Computed values

At the B3LYP-D4/C-PCM level, the aqueous cleavage of the Ge-Ge bond of GeH(OH)2-GeH3 (a cluster model of germanium) by HF2⁻ with NH4⁺ (3 further explicit waters, etchant at 1 mol/L, its parts already together, associative path) (remark: this method missed its lab check; ωB97M-V's barriers for Ge and SiGe are far above those from measured etch rates) shows a Gibbs energy rise at 25 °C (between the two points that set ωB97M-V's barrier) of 144.9 kJ/mol.
According to B3LYP-D4/C-PCM, the cleavage of the Si–N bond in the silicon nitride model cluster Si(NH2)(OH)2-NH2 by aqueous OH⁻ in the presence of N(CH3)4⁺ (with 3 extra water molecules treated explicitly, 1 mol L⁻¹ preassembled etchant, via an associative pathway) (remark: this method missed its lab check; ωB97M-V's Si-N barriers are far below those from measured etch rates) has a Gibbs energy rise at 25 °C (between the two points that set ωB97M-V's barrier) of 65.6 kJ/mol.
At the B3LYP-D4/C-PCM level, the aqueous cleavage of the Ge-Ge bond of Ge(OGeH3)(GeH3)2-GeH3 (a cluster model of germanium under its native oxide) by water (3 further explicit waters, in pure water, associative path) (remark: this method missed its lab check; ωB97M-V's barriers for Ge and SiGe are far above those from measured etch rates) shows a Gibbs energy rise at 25 °C (between the two points that set ωB97M-V's barrier) of 148.3 kJ/mol.
According to B3LYP-D4/C-PCM, the aqueous oxidation of the Si-H bond of Si(SiH3)2(OH)-H (a cluster model of silicon) by peracetic acid with HF (3 further explicit waters, etchant at 1 mol/L, its parts already together, multistep oxidation) (remark: this method missed its lab check) has a Gibbs energy rise at 25 °C (between the two points that set ωB97M-V's barrier) of 84.5 kJ/mol.
At the B3LYP-D4/C-PCM level, the aqueous oxidation of the Ge-Si bond of Ge(SiH3)(OH)F-SiH3 (a cluster model of SiGe) by peracetic acid (3 further explicit waters, etchant at 1 mol/L, multistep oxidation) (remark: this method missed its lab check; ωB97M-V's barriers for Ge and SiGe are far above those from measured etch rates) shows a Gibbs energy rise at 25 °C (between the two points that set ωB97M-V's barrier) of 62.6 kJ/mol.
According to B3LYP-D4/C-PCM, the aqueous-phase hydrolysis of the Si-O linkage by water in the Si(OSiH3)F2-OSiH3 cluster representing SiO2 (6 additional explicit water molecules, pure water, associative mechanism) (remark: this method missed its lab check) has a Gibbs energy rise at 25 °C (between the two points that set ωB97M-V's barrier) of 45.6 kJ/mol.
At the B3LYP-D4/C-PCM level, the oxidation of the Ge–Si bond in GeH3-SiH3 (a cluster model of SiGe) by aqueous H2O2 in the presence of HCl (concerted oxidation pathway, 3 extra explicit waters, 1 mol L⁻¹ pre-associated etchant) (remark: this method missed its lab check; ωB97M-V's barriers for Ge and SiGe are far above those from measured etch rates) shows a Gibbs energy rise at 25 °C (between the two points that set ωB97M-V's barrier) of 132.3 kJ/mol.
At the B3LYP-D4/C-PCM level, the aqueous cleavage of the Si-O bond of Si((CH2)3NH2)(OH)2-OSiH3 (a cluster model of a low-k film or a silane's monolayer) by water (helped by H3PO4) (explicit solvation by 3 further H2O, 1 mol dm⁻³ etchant, by an associative mechanism) (remark: this method missed its lab check) shows a Gibbs energy rise at 25 °C (between the two points that set ωB97M-V's barrier) of 83.5 kJ/mol.
According to B3LYP-D4/C-PCM, the aqueous oxidation of the Si-Si bond of SiF-Si at a corner of a ten-atom cage cut from silicon and capped with H, as on a (111) face (a cluster model of silicon) by H2O2 with HF (3 further explicit waters, etchant at 1 mol/L, its parts already together, multistep oxidation) (remark: this method missed its lab check) has a Gibbs energy rise at 25 °C (between the two points that set ωB97M-V's barrier) of 84.7 kJ/mol.
At the B3LYP-D4/C-PCM level, the aqueous oxidation of the Al-P bond of Al(OH)2(H2O)-PH2 (a cluster model of AlP) by H2O2 (3 further explicit waters, etchant at 1 mol/L, multistep oxidation) (remark: this method missed its lab check; B3LYP-D4 and ωB97M-V disagree, so the saddle may be misplaced; the metal has fewer neighbors than in many solids, so may react far more easily than its film; the metal may hold too few waters; ωB97M-V's barriers on metals are below measured ones) shows a Gibbs energy rise at 25 °C (between the two points that set ωB97M-V's barrier) of 47.0 kJ/mol.
At the B3LYP-D4/C-PCM level, the aqueous oxidation of the Si-B bond of SiH2(OH)-BH3⁻ (a cluster model of boron-doped silicon) by H2O2 with HF (concerted oxidation pathway, 3 extra explicit waters, 1 mol L⁻¹ pre-associated etchant) (remark: this method missed its lab check; another of the molecules may react from a side branch more easily; B3LYP-D4 and ωB97M-V disagree, so the saddle may be misplaced) shows a Gibbs energy rise at 25 °C (between the two points that set ωB97M-V's barrier) of 100.3 kJ/mol.
According to B3LYP-D4/C-PCM, the Ga(OH)2(H2O)-OSn(OH)3 + HF reaction in water (Ga-O cleavage, cluster model of In, Ga, Zn or Sn oxide, e.g. IGZO, ITO) (with 3 extra explicit water molecules and 1 M etchant, route where the new group first attaches to the metal) (remark: this method missed its lab check; the metal has fewer neighbors than in many solids, so may react far more easily than its film; the metal may hold too few waters; ωB97M-V's barriers on metals are below measured ones; forms with a further bridge, which can be much lower, were left out) has a Gibbs energy rise at 25 °C (between the two points that set ωB97M-V's barrier) of 31.9 kJ/mol.
According to B3LYP-D4/C-PCM, the aqueous cleavage of the Si-C bond of the corner unit SiH-CH2 of the Si4(CH2)6 cage, H-terminated at its other corners (cluster model of SiC), by HF2⁻ (3 extra explicit H2O, [etchant] = 1 M, direct route, no adduct) (remark: this method missed its lab check) has a Gibbs energy rise at 25 °C (between the two points that set ωB97M-V's barrier) of 183.2 kJ/mol.
According to B3LYP-D4/C-PCM, Si–N bond cleavage in Si(CH3)2(NH2)-NHSiH3 (a cluster model of SiCN) by aqueous F⁻ in the presence of NH4⁺ (with 3 extra water molecules treated explicitly, 1 mol L⁻¹ preassembled etchant, via an associative pathway) (remark: this method missed its lab check; ωB97M-V's Si-N barriers are far below those from measured etch rates) has a Gibbs energy rise at 25 °C (between the two points that set ωB97M-V's barrier) of 82.2 kJ/mol.
At the B3LYP-D4/C-PCM level, the aqueous cleavage of the B-O bond of B(OH)2-OSi(OH)3 (a cluster model of borosilicate glass) by F⁻ (6 further explicit waters, etchant at 1 mol/L, associative path) (remark: this method missed its lab check) shows a Gibbs energy rise at 25 °C (between the two points that set ωB97M-V's barrier) of 53.3 kJ/mol.
At the B3LYP-D4/C-PCM level, HF2⁻ attack on Si(OH)3-OH in aqueous solution with Si–O bond cleavage (explicit solvation by 4 further H2O, 1 mol dm⁻³ etchant, by an associative mechanism) (remark: this method missed its lab check) shows a Gibbs energy rise at 25 °C (between the two points that set ωB97M-V's barrier) of 53.3 kJ/mol.
At the B3LYP-D4/C-PCM level, aqueous-phase Si–N bond breaking by H3PO4 in silicon nitride modeled by the Si(OH)3-NHSiH3 cluster (explicit solvation by 6 further H2O, 1 mol dm⁻³ etchant, by an associative mechanism) (remark: this method missed its lab check; ωB97M-V's Si-N barriers are far below those from measured etch rates) shows a Gibbs energy rise at 25 °C (between the two points that set ωB97M-V's barrier) of 36.4 kJ/mol.
According to B3LYP-D4/C-PCM, aqueous-phase acid hydrolysis by H3O⁺ of the Si–O linkage in gallium silicate modeled as the cluster SiF3-OGa(OH)2(H2O) (explicit solvation by 3 further H2O, 1 mol dm⁻³ etchant, by an associative mechanism) (remark: this method missed its lab check; the metal has fewer neighbors than in many solids, so may react far more easily than its film; the metal may hold too few waters; forms with a further bridge, which can be much lower, were left out) has a Gibbs energy rise at 25 °C (between the two points that set ωB97M-V's barrier) of 48.6 kJ/mol.
According to B3LYP-D4/C-PCM, the breaking of the Si–C bond in SiF3-CH2Si(OH)3 (model cluster for SiC or SiCO) by aqueous HF (explicit solvation by 3 further H2O, 1 mol dm⁻³ etchant, by an associative mechanism) (remark: this method missed its lab check) has a Gibbs energy rise at 25 °C (between the two points that set ωB97M-V's barrier) of 143.4 kJ/mol.
At the B3LYP-D4/C-PCM level, the aqueous-phase hydrolysis of the Ga-N linkage by water in the GaF2(H2O)-NHGa(OH)2(H2O) cluster representing GaN (hydrolysis in pure H₂O, 3 explicit waters in addition to the reactants) (remark: this method missed its lab check; the metal has fewer neighbors than in many solids, so may react far more easily than its film; the metal may hold too few waters; ωB97M-V's barriers on metals are below measured ones; forms with a further bridge, which can be much lower, were left out) shows a Gibbs energy rise at 25 °C (between the two points that set ωB97M-V's barrier) of 55.7 kJ/mol.
According to B3LYP-D4/C-PCM, the HF-containing peracetic acid (aq) oxidation of the Si-Ge bond of Si(OH)3-GeH3 (SiGe cluster model) (3 more explicit waters, c(etchant) = 1 mol/L, etchant preassembled, oxidation in multiple steps) (remark: this method missed its lab check; ωB97M-V's barriers for Ge and SiGe are far above those from measured etch rates) has a Gibbs energy rise at 25 °C (between the two points that set ωB97M-V's barrier) of 62.4 kJ/mol.
According to B3LYP-D4/C-PCM, Si-H bond oxidation by aqueous HO2⁻ (SiGe cluster model SiH(GeH3)(OH)-H) (stepwise oxidation mechanism, 3 additional explicit waters, etchant concentration 1 mol/L) (remark: this method missed its lab check) has a Gibbs energy rise at 25 °C (between the two points that set ωB97M-V's barrier) of 61.2 kJ/mol.
At the B3LYP-D4/C-PCM level, Si-H bond oxidation by H2O2 together with NH3 in water, with the Si(SiH3)F2-H cluster representing silicon (3 more explicit waters, c(etchant) = 1 mol/L, etchant preassembled, oxidation in multiple steps) (remark: this method missed its lab check) shows a Gibbs energy rise at 25 °C (between the two points that set ωB97M-V's barrier) of 51.4 kJ/mol.
According to B3LYP-D4/C-PCM, Si-O bond breaking by aqueous NH4⁺ HF2⁻ etchant in the Si(OSiH3)(CH3)2-OSiH3 cluster model of low-k carbon-doped oxide (with 3 extra water molecules treated explicitly, 1 mol L⁻¹ preassembled etchant, via an associative pathway) (remark: this method missed its lab check) has a Gibbs energy rise at 25 °C (between the two points that set ωB97M-V's barrier) of 84.3 kJ/mol.